Calculated properties

Q: What does r2SCAN give for hexagonal RaSi4O9 (P-6c2)?
A: The mass per unit volume is 4.57 g/cm3, the energy relative to competing phases is 11 meV/atom and the cohesive energy is 6.32 eV atom⁻¹.

Task: estimate the r²SCAN+rVV10 result for the (110) surface of RuSi2 (Cmce).
Answer: electron work function 5.0 eV

Q: What does r²SCAN+rVV10 give for orthorhombic AgY4Te (Pnma) (remark: the magnetic order is undecided)?
A: The largest atom-resolved magnetic moment is 0.17 Bohr magnetons, the saturation magnetisation μ_0M_s is 0.00 T, the modulus of the electron spin polarization P(EF) is 0.00 % and the min(E_non-FM) − EFM is -1 meV per magnetic atom.

Task: estimate the r2SCAN result for monoclinic Ba3LiN (C2/m).
Answer: formation energy -0.4 eV atom⁻¹

Q: What does r²SCAN+rVV10 give for orthorhombic Al2La2Ge (Cmcm) (temperature: 300)?
A: The four-phonon scattering fraction for heat-carrying modes at room temperature from the Boltzmann transport equation with r2SCAN is 6.0 % and the phonon MFP at 50% of cumulative κL at room temperature from the Boltzmann transport equation with r2SCAN is 38.7 nm.

Task: estimate the r²SCAN+rVV10 result for AgIn15Se16S8 (P1).
Answer: mass per unit volume 4.31 g/cm3, energy relative to competing phases 132 meV/atom and cohesive energy 3.31 eV atom⁻¹

Task: estimate the r2SCAN result for a (010)-oriented orthorhombic OsNiO4 surface (Cmmm).
Answer: E_surf 0.7 J m-2

Q: What does r2SCAN give for Ga6Si5 (R-3c)?
A: The formation energy is 0.2 eV atom⁻¹.

Q: What does r2SCAN give for UCoNi (Imma)?
A: The cell volume per atom is 14 A^3/atom.

Task: estimate the r²SCAN, from the Fermi surface result for cubic ZnCo2Si (Fm-3m).
Answer: mean plasma frequency 4.77 eV

Q: What does r2SCAN give for rhombohedral Cd2Hg13 (R-3m)?
A: The cell volume per atom is 27 A^3/atom.

Task: estimate the r²SCAN+rVV10 result for Zr3TiO8 (I-42m).
Answer: cell volume per atom 11 A^3/atom

Task: estimate the HSE06 result for tetragonal Ga3AgAs2Te2 (P-4m2).
Answer: calculated band gap Eg 0.8 eV

Q: What does r2SCAN give for L10 AgPd?
A: The G-modulus is 44 GPa and the Young's modulus E is 118 GPa.

Task: estimate the r2SCAN result for alpha-Zn2V2O7 (C2/c).
Answer: magnetic moment 0.0 Bohr magnetons per atom

Task: estimate the r2SCAN result for the (11-1) surface of HfV47N24 (Cm).
Answer: E_surf 2.8 J m-2

Q: What does r2SCAN give for hexagonal W4Zr9B (P6_3/mmc)?
A: The B0 is 143 GPa.

Task: estimate the r²SCAN+rVV10 result for orthorhombic divanadium phosphide (Pnma).
Answer: B0 223 GPa

Q: What does r2SCAN give for orthorhombic RhPrSi2 (Cmcm)?
A: The mass per unit volume is 6.60 g/cm3, the energy relative to competing phases is 1 meV/atom and the DOS at EF is 0.43 per eV per atom.

Task: estimate the r²SCAN's bands and phonons, by Fröhlich's formula result for zinc-blende lithium fluoride.
Answer: Fröhlich parameter max(αe, αh) with r²SCAN phonons 7.9

Q: What does r2SCAN give for a (100)-oriented orthorhombic Sn7SbO16 surface (Immm)?
A: The VBM depth below vacuum is 7.0 eV.

Q: What does r2SCAN give for a (101)-oriented monoclinic GaMgAgSe3 surface (P2_1)?
A: The VBM depth below vacuum is 5.8 eV.

Q: What does vdW-DF-cx give for Zr2PSe2 (R-3m)?
A: The formation energy is -1.4 eV atom⁻¹.

Q: What does r2SCAN give for hexagonal CdNiLa (P-62m)?
A: The Wulff-averaged surface energy is 0.98 J m-2, the Wulff area fraction of the main facet family is 45 %, the ECS flatness is 1, the elongation of the equilibrium crystal shape is 1.01, the degree of sphericity of the equilibrium crystal habit is 0.96 and the formation energy at a particle size of 5 nm is -0.150 eV atom⁻¹.